Computed values

We ran LDA on r2SCAN+rVV10 geometries on a free-standing Hf<sub>0.5</sub>Zr<sub>0.5</sub>O<sub>2</sub> slab (parent phase: monoclinic P21/c, orientation: (001), cation layers: 6) (Hf and Zr on alternating planes, 2×1 lateral cell, bare faces, 1 Ca_Hf + 1 V_O in each 53 Å² cell, dopants at the film centre) (remark: not checked against measurements; its sign can depend on which middle layer the dopants took) and found that its doping-induced shift in the vacuum-level offset (high-E<sub>vac</sub> side minus low-E<sub>vac</sub> side, as assigned before doping) is 0.32 eV. When monoclinic Hf<sub>0.5</sub>Zr<sub>0.5</sub>O<sub>2</sub> of space group P21/c doped with La (12.5% of cation sites) and Ti (6.25% of cation sites), compensated by vacancies on 3.12% of O sites (0 GPa, Hf<sub>13</sub>Zr<sub>13</sub>La<sub>4</sub>Ti<sub>2</sub>O<sub>62</sub> quasirandom supercell, single configuration) is calculated with DFT (r2SCAN), the one third of the trace of the static dielectric tensor at fixed strain is 22.4, the ε<sub>min</sub>^S (static, smallest principal value) is 18.3, the ε<sub>2</sub>^S (static, ε<sub>1</sub>^S ≤ ε<sub>2</sub>^S ≤ ε<sub>3</sub>^S, principal values) is 23.9 and the largest principal static ε<sub>r</sub> at constant strain is 24.9. When HfO<sub>2</sub> with the monoclinic P21/c structure and dual cation substitution by Sr (3.12%) and Ta (6.25%) (0 GPa, Hf<sub>29</sub>Ta<sub>2</sub>SrO<sub>64</sub> quasirandom supercell, single configuration) is calculated with HSE06 on r2SCAN+rVV10 geometries (remark: not checked against measurements), the HOMO energy relative to the polar Pca2_1 phase, anion-aligned is -0.02 eV and the conduction-band-minimum shift from the polar Pca21 phase's value, anion-aligned is -0.02 eV. When the hydrogen interstitial (H_i) in the vicinity of the SiO<sub>2</sub>–4H-SiC(1-100) interface (5.6 Å into the 4H-SiC from interface 2, bonded to 1 C at charge +1, bonded to 4 Si at charge -1) is calculated with hybrid DFT (HSE06) (remark: one site in one model), the net spin moment of the cell at charge +1 is 0.00 μ_B, the nearest-neighbor distance of the H atom, to C, charge state +1 is 1.110 Å and the IAO atomic charge of H for the defect in charge state +1 is 0.27 e. We ran rev-vdW-DF2 on ScI<sub>3</sub> on the Al/Sc-terminated (111) surface of Al<sub>3</sub>Sc at an initial CH<sub>3</sub> coverage of 8.6 nm⁻² (cell cross-section 1.16 nm^2) and found that its total net Bader charge summed over the adsorbate atoms is -0.07 e, its change in surface work function after adsorption is 1.20 eV and its largest harmonic frequency of the adsorbed species is 294 cm-1. When an O atom (bonded to 4 In; 2.99 Å from the defect) at an O vacancy holding two H (charge 0; as two H on metals; the missing O was bonded to 3 In; nearest metals In at 2.0 Å, In at 2.3 Å, In at 2.5 Å, Zn at 2.9 Å and In at 3.4 Å) in amorphous In-Zn mixed oxide with a molar In-to-Zn ratio of 5:1 is calculated with DFT (r2SCAN) (remark: not checked against measurements; a learned potential made the glass; with the core hole its sign may differ), the O 1s BE shift (initial state only) vs. mean O BE of the defect-free film is 0.29 eV and the defect-induced initial-state shift in the O 1s binding energy of the same atom is 0.00 eV. When an N-decorated regular Ge-Ge bond near the GeO<sub>2</sub>/Ge(001) interface (1.1 Å from interface 1 on the Ge side) is calculated with HISS (remark: one site in one model; the defect moves or rebonds away from this site; includes a wider rearrangement of the stack; not checked against measurements), the dissociation energy to release a free N atom with the Fermi level at the VBM of Ge (positive if bound) is 3.56 eV and the N binding energy with respect to the isolated atom, Fermi energy at the centre of the Ge band gap (positive if binding is favourable) is 3.10 eV. When the band of the O-H stretch of hydrogen-bonded OH bonded to Si (the lower in wavenumber of 2 such; 4 modes per cell) at the reacting site before the step O-H* + HfCl4 → O-HfCl3* + HCl on α-quartz SiO2(0001) with 9.7 geminal silanols per nm² (1.4 nm² cell) is calculated with DFT-PBEsol, the d<sub>avg</sub> of the bonds involved in the stretching mode is 1.000 Å. We ran DFT (r2SCAN) on an O atom (bonded to 4 Zn; 2.79 Å from the defect) at interstitial H (charge -1; as H on metal; nearest metals Zn at 1.6 Å, Zn at 1.9 Å, Zn at 2.1 Å, Zn at 3.0 Å and Zn at 3.1 Å) in amorphous In-Zn mixed oxide with a molar In-to-Zn ratio of 1:5 (remark: such values missed their lab check; a learned potential made the glass; usually not the lowest form at this charge; the sign means little, as η is near 1) and found that its nuclear quadrupole coupling constant C_Q of ¹⁷O is 1.70 MHz and its η<sub>Q</sub> is 0.98. We ran transition-state theory on RPBE//r2SCAN+rVV10 on the reaction CoCp(CO)2 → Co(C5H5)(CO)* + CO* (dissociative adsorption) on bare Ta(110) (1.23 nm² cell) (remark: r2SCAN+rVV10 missed its lab check on barriers; a structure isn't fully relaxed) and found that its log10(k/s⁻¹) from the adsorbed state at 100 °C is 9.1, its log10(k/s⁻¹) from the adsorbed state at 200 °C is 10.0, its log10(k/s⁻¹) from the adsorbed state at 300 °C is 10.5 and its log10(k/s⁻¹) from the adsorbed state at 400 °C is 10.9. We ran r2SCAN-D4//ωB97X-D3(BJ) on the gas-phase ion-pair formation e⁻ + Hf(OMe)4(OMe2) → Hf(OMe)4⁻ + Me2O⁺ + e⁻ (remark: not checked against measurements) and found that its thermochemical threshold at 0 K is 10.54 eV. When an O vacancy with added S near the HfO<sub>2</sub>/Si(001) interface (0.3 Å deep in a-HfO<sub>2</sub> from interface 1 (top (001) surface of Si)) is calculated with hybrid DFT (HSE06) (remark: one site in one model; a metastable level; this method missed its lab check), the defect level (+1/0) above E<sub>V</sub> of silicon is 0.15 eV. We ran optB88-vdW//rev-vdW-DF2 on the reaction Al(iPr-amd)(CH3)* → Al(iPr-amd)* + CH3* on Al/Cu-terminated θ-CuAl2(101) (iPr-amd: N,N'-diisopropylacetamidinate) (remark: the same calculation in rev-vdW-DF2 missed its lab check) and found that its activation energy from the adsorbed reactant is 0.64 eV. We ran r2SCAN+rVV10 on monolayer H-terminated Ge(111) (one H per top Ge atom) after uptake of a further 9.6 H atoms per nm² (1.25 nm^2 surface supercell) (remark: a rebuilt layer, which a real surface needn't reach) and found that its back-bond scission count per cell is 6. We ran LAK on r2SCAN geometries on an O atom (bonded to 4 Zn; 3.75 Å from the defect) at interstitial H (charge -1; as a hydroxyl; nearest metals Zn at 2.4 Å, In at 2.8 Å, In at 2.9 Å, In at 3.0 Å and In at 3.1 Å) in amorphous In-Zn mixed oxide with a molar In-to-Zn ratio of 2:1 (remark: such values missed their lab check; a learned potential made the glass; metals trap two of the electrons, and in HSE06 such forms are almost never as stable as charge +1; the sign means little, as η is near 1) and found that its nuclear quadrupole coupling constant C_Q of ¹⁷O is 1.41 MHz. We ran rev-vdW-DF2 on solid Ti(C17H29)(C7H7) (C17H29 has SMILES CC(C)(C)c1cc(C(C)(C)C)[c-](C(C)(C)C)c1, C7H7 has SMILES C1=CC=C[CH-]C=C1) (molecular crystal, SG P21/c, 4 f.u./primitive cell, hypothetical packing modeled on the Zr analog) (remark: this method missed its lab check on differences between like compounds; this functional's sublimation energies depend on the pseudopotentials) and found that its electronic sublimation energy (no vibrational corrections) is 125.8 kJ mol⁻¹, its latent heat of sublimation at 298 K, estimated by subtracting 2RT from the static energy is 120.8 kJ mol⁻¹, its cohesive energy of the crystal relative to unrelaxed molecules is 132.5 kJ mol⁻¹ and its intramolecular energy change on going from the crystal conformation to the relaxed gas-phase conformation is -6.7 kJ mol⁻¹.